Within PBEsol, Sr2TiNbO6 (P4/mmm) (-2.4% [001] uniaxial strain) is found to have an average transverse strain of 0.508 %.

Within PBEsol, WNbAl10 (P312) (-1% [0001] uniaxial strain) is found to have an average transverse strain of 0.236 %.

PbSnTe2 (P4/mmm) (+2.4% uniaxial strain along [001]) was studied in r²SCAN, where its average transverse strain equals -0.110 %.

Within PBEsol, Ru2Ir2Co (R3m) (+3% [0001] uniaxial strain) is found to have an average transverse strain of -0.473 %.

Within PBE, CuHfN2 (P3m1) (-1.5% uniaxial strain along [0001]) is found to have an average transverse strain of 0.352 %.

Within PBE, TiZn2 (P63/mmc) (-1.5% [11-20] uniaxial strain) is found to have an average transverse strain of 0.352 %.

Within PBE, SnSi5C4Ge2 (P3m1) (+1.2% uniaxial strain along [1-100]) is found to have an average transverse strain of -0.256 %.

MgAl (R-3m) (+0.5% uniaxial strain along [1-100]) was studied in PBEsol, where its average transverse strain equals -0.116 %.

InGaN2 (P-4m2) (+3% [110] uniaxial strain) was studied in PBEsol, where its average transverse strain equals -1.092 %.

Sr2CoMnO5 (P4/mmm) (+1.2% [001] uniaxial strain) was studied in PBE, where its average transverse strain equals -0.262 %.

Sn3C2Ge (I-4m2) (-1% uniaxial strain along [110]) was studied in PBEsol, where its average transverse strain equals 0.346 %.

Within PBE, LiMg6GaO8 (P4/mmm) (-1% [110] uniaxial strain) is found to have an average transverse strain of 0.183 %.